1. Hf impurity at the Σ5 (310)[001] symmetric tilt grain boundary in face-centered cubic Cu, one segregated atom for every 0.81 nm² of boundary: PBEsol (remark: the same calculation in r2SCAN missed its lab check) segregation energy at the preferred site with respect to the substitutional position in bulk Cu (negative = exothermic) -1.52 eV